the gas-phase reaction Ir[MeC(NMe)2](CO)2 + CH3 → Ir(CH3NC(CH2)NCH3)(CO)2 + CH4 (Me-amd: N,N'-dimethylacetamidinate) was studied in PW6B95-D3(BJ)//ωB97X-D3(BJ) (remark: the same calculation in ωB97M-V missed its lab check on activation energies), where its activation enthalpy at 298 K (from separated reactants, doublet path) equals 29.5 kJ/mol. The Ge_{Al}–Hf_{Al} center in AlN (charge +1, spin 1/2, about C1 symmetry, nucleus: Al with 4 N at 1.88 to 1.89 Å, 3.16 Å from the atom with the most spin) was studied in HSE06 (remark: this charge is never the stable one), where its quadrupole coupling eQVzz/h of ²⁷Al equals 2.02 MHz, its field-gradient asymmetry η equals 0.59, its net spin on the atom (in its Voronoi cell) equals 0.012 electrons, its net s spin on the atom (in its PAW sphere) equals 0.003 electrons, its net p spin on the atom (in its PAW sphere) equals 0.004 electrons and its net d spin on the atom (in its PAW sphere) equals 0.001 electrons. Within r²SCAN, polar orthorhombic Hf0.5Zr0.5O2 (space group 29) with cation-site Ca at 6.25% and compensating O vacancies on 3.12% of the O sublattice (polar-phase (111) in-plane lattice, ε_∥ = +2%, this phase in its lowest-energy epitaxial orientation, single quasirandom Hf15Zr15Ca2O62 supercell) (remark: not checked against measurements) is found to have a shortest edge of the pseudocubic cell of 5.101 Å, a middle edge of the pseudocubic cell of 5.148 Å and a longest edge of the pseudocubic cell of 5.306 Å. Within r²SCAN, an Ar_{i} center in AuAl2 in Fm-3m (lowest-energy site, Ar coordinated by 8 Al and 6 Au) is found to have a shortest Ar-Al distance of 2.77 Å, a shortest Ar-Au distance of 3.07 Å and a distance of Ar from the nearest ideal Al site of 2.60 Å. An In atom (bonded to 6 O; to 5 O without the defect; 2.72 Å from the defect) at an O vacancy holding two H (charge +2; as one H on metal and a hydroxyl; the missing O was bonded to 2 In and 1 Ga; nearest metals In at 2.0 Å, In at 2.1 Å, Ga at 2.8 Å, Ga at 3.0 Å and Ga at 3.4 Å) in amorphous indium gallium zinc oxide with an atomic ratio of In:Ga:Zn = 3:2:1 was studied in LAK on r2SCAN geometries (remark: such values missed their lab check, which had only other elements; a learned potential made the glass; the sign means little, as η is near 1), where its quadrupole coupling C_Q of ¹¹⁵In equals 308 MHz. Within ωB97M-V/SMD//B3LYP-D4, the aqueous oxidation of the Si-Si bond of SiH-Si at a corner of a ten-atom cage cut from silicon and capped with H, as on a (111) face (a cluster model of silicon) by H2SO5 (extra explicit H2O: 3, etchant: 1 M and preassociated, oxidation: single-step) (remark: this method missed its lab check; the change with temperature is unreliable) is found to have a Gibbs energy barrier at 80 °C (largest rise from the reactants or any minimum reached first) of 152.4 kJ/mol, a log10 of the Eyring rate per bond in s⁻¹ (80 °C, 1 mol/L of preassociated etchant) of -9.7, a Gibbs energy barrier at 130 °C (largest rise from the reactants or any minimum reached first) of 162.0 kJ/mol and a log10 of the Eyring rate per bond in s⁻¹ (130 °C, 1 mol/L of preassociated etchant) of -8.1. Within r2SCAN molecular dynamics, one impact of a neutral 25 eV N atom on bare Si(100)-p(2×2) surface with asymmetric dimers (incident at 90° to the surface plane, undeflected path 1.79 and 0.84 Å from Si atoms at the top and 1.4 Å below it, respectively, target temperature 0 K, depth increasing inward from the highest host atom) (remark: one trajectory, not a mean) is found to have a distance from the projectile to its nearest atom (at 20.1 fs) of 1.18 Å, a distance from the projectile to its nearest atom (at 20.7 fs) of 1.19 Å, a distance from the projectile to its nearest atom (at 37.9 fs) of 1.40 Å, a distance from the projectile to its nearest atom (at 80 fs) of 1.67 Å, a distance from the projectile to its nearest atom (at 183.1 fs) of 1.74 Å and a distance from the projectile to its nearest atom (at 318.1 fs) of 1.73 Å. Within HISS + one-dimensional multiphonon theory with HSE06 coupling, a Cu_{Hf} center in hafnon (HfSiO4) (spin-polarized, total moment 4 μB at charge state +1 and 3 μB at charge state 0) (remark: the same atoms are lower as another defect; the spin is unsure; a lower electronic state was found; a real capture probably passes through an excited state; near or past the s-wave limit, so it only shows fast capture; such values missed their lab check badly, and real capture can be far faster) is found to have a direct multiphonon capture cross-section at 300 K (hole capture at charge 0) of 8.1e-15 cm².